According to Quantum ESPRESSO (PBE, equivalent core), the Si–NH–Si(O)(O) dimer capped with NC– (left) and –F (right) at a strain of −1% has an O(1s) core-electron binding energy shift of -0.36 eV and a Si 2p chemical shift for the right-hand atom of 3.90 eV.

According to Quantum ESPRESSO (PBE, equivalent core), H2N–Si–CH2–Si(O)(O)–F dimers at +1.5% strain has an O(1s) core-electron binding energy shift of 0.02 eV and a Si 2p chemical shift for the right-hand atom of 3.77 eV.

According to VASP (PBE, half hole), the H3CO-Si(O)(O)-O-Si-Br dimer configuration at ε = +1% has an O(1s) core-electron binding energy shift of 0.51 eV and a Si 2p chemical shift for the right-hand atom of 1.62 eV.

At the VASP (PBE, half hole) level, the dimer configuration with oxygen bridging H–Si on the left and Si(CH2)(O)–F on the right shows an O(1s) core-electron binding energy shift of -0.41 eV and a Si 2p chemical shift for the right-hand atom of 3.18 eV.

According to VASP (PBE, half hole), the oxygen-bridged dimer H3CO–Si–O–Si(CH2)–SH has an O(1s) core-electron binding energy shift of -0.08 eV and a Si 2p chemical shift for the right-hand atom of 1.40 eV.

At the VASP (PBE, half hole) level, the Si–CH2–Si(O) dimer capped with H3C– (left) and –H (right) at a strain of +1.5% shows an O(1s) core-electron binding energy shift of -1.51 eV, a Si 2p XPS shift of the left-hand atom of 0.51 eV and a Si 2p chemical shift for the right-hand atom of 0.83 eV.

According to r2SCAN ΔSCF with a full core hole, the HO–Si–O–Si–OH surface dimer has an O(1s) core-electron binding energy shift of 0.74 eV, a Si 2p XPS shift of the left-hand atom of 1.76 eV and a Si 2p chemical shift for the right-hand atom of 1.47 eV.

According to r2SCAN ΔSCF with a full core hole, the dimerized H3CO–Si(O)(O)–Si(O)(O)–NH2 surface under an applied strain of +1.5% has an O(1s) core-electron binding energy shift of 0.52 eV and a Si 2p XPS shift of the left-hand atom of 2.76 eV.